Calculations on the decomposition of surface-bound H₂O to surface-bound OH and H on Ir(111) with 7.8 coadsorbed CO per nm² (A = 1.03 nm²) with rev-vdW-DF2 (remark: not checked against measurements) yield a reaction energy with each species adsorbed separately of 0.36 eV.
Calculations on the reaction Ni(tmeda)Cl2* + H* → Ni(tmeda)Cl* + HCl* on Al-terminated Ni2Al3(10-11) (tmeda: tetramethylethylenediamine) with r2SCAN+rVV10//rev-vdW-DF2 (remark: this method puts whole depositions too far uphill) yield a reaction energy with each species adsorbed separately of 1.75 eV.
With r2SCAN+rVV10//rev-vdW-DF2, we obtain for the cleavage of CH₃C(CH)NC(CH₂)NC(CH₂)CH₂* into CH₃C(C)NC(CH₂)NC(CH₂)CH₂* and H* on Al/Cu-terminated η2-CuAl(001) (setting with b shortest and a longest) (remark: not checked against measurements) a reaction energy with each species adsorbed separately of 0.55 eV.
Calculations on the etch step *TiBr3 + HBr(g) → *TiBr3-Br + H (on 1 O), where Br is shared with Ti (HBr splitting its H-Br bond; once the site has reacted with 3 HBr) on bare anatase TiO₂(001) (cell area 1.28 nm²) with HSE06-D3(BJ)//r2SCAN+rVV10 (remark: not checked against measurements; other bonds change too; the product isn't quite the equation's; the surface is metastable, as it has a lower form) yield a reaction energy ΔEr from the isolated reactants to the product of -1.03 eV.
With RPBE//r2SCAN+rVV10, we obtain for the reaction O-H* + O-Y(OH)2* → (O)2Y(OH)* + H2O (condensation; following O-H* + YCp3 → O-Y(C5H5)2* + CpH and then O-Y(C5H5)2* + H2O → O-Y(C5H5)(OH)* + CpH and then O-Y(C5H5)(OH)* + H2O → O-Y(OH)2* + CpH; the grafted Y is bonded to one O and two OH of the surface) on hydroxylated α-Al2O3(0001), with 15.3 bridging OH per nm² (1.37 nm² cell) (remark: not checked against measurements) a reaction energy to the separated products of 0.98 eV, a reaction energy to separated products at the most favourable site found of 0.81 eV, a reaction energy to the adsorbed products, before desorption of 0.63 eV and a gaseous product desorption energy of 0.35 eV.
With optB88-vdW//rev-vdW-DF2, we obtain for the reaction Al(iPr-amd)I* → Al(iPr-amd)* + I* on Al/Cu-terminated θ-CuAl2(101) (iPr-amd: N,N'-diisopropylacetamidinate) (remark: this method puts whole depositions too far uphill) a reaction energy with each species adsorbed separately of 0.14 eV.
With r2SCAN+rVV10//rev-vdW-DF2, we obtain for Al(N(CH₃)₂)Cl₂* → Al(N(CH₃)₂)Cl* + Cl* on the Al/Ru-terminated RuAl(110) surface (remark: this method puts whole depositions too far uphill; the slab's lower magnetic state isn't used) a reaction energy with each species adsorbed separately of 0.18 eV.
Calculations on decomposition of adsorbed CHC to adsorbed CH and adsorbed atomic carbon on the Rh(100) surface with RPBE//rev-vdW-DF2 (remark: not checked against measurements) yield a reaction energy with each species adsorbed separately of -0.74 eV.
Calculations on CH₃C(O)CHC(CH₂)O* → CH₃CCHC(CH₂)O* + O* on the Ni/Si-terminated NiSi(010) surface (lattice parameters b < a < c) with rev-vdW-DF2 (remark: not checked against measurements) yield a reaction energy with each species adsorbed separately of -0.72 eV.
Calculations on the reaction OH* + H* → H2O(g) (recombinative desorption) at an adatom and the nearest rest atom (N-H and In-OH) on otherwise H-covered InN(0001)-2×2 with N adatoms (1.30 nm² cell) with RPBE//r2SCAN+rVV10 (remark: not checked against measurements; a structure isn't fully relaxed) yield a reaction energy to the separated products of 2.36 eV and a product desorption energy of 0.31 eV.
With rev-vdW-DF2, we obtain for the reaction Hf(CH₃)* + H* → Hf* + CH₄* on Hf/N-terminated HfN(100) (remark: this method puts whole depositions too far uphill) a reaction energy with each species adsorbed separately of 0.86 eV.
Calculations on the reaction As-As + HF → As-F + H-As of one molecule with one As-As bond in non-crystalline As₂Se₃ (single 2.55 Å As–As bond, a low-TS choice, attacked As linked to 2 Se and 1 As, leaving As linked to 2 Se and 1 As at angles of 101° and 103° to the bond) with rev-vdW-DF2 on r2SCAN+rVV10 geometries (remark: the same calculation in r2SCAN+rVV10 missed its lab check on reaction energies; a learned potential made the glass) yield a ΔrE relative to the infinitely separated molecule and glass, negative if exoergic of 0.08 eV.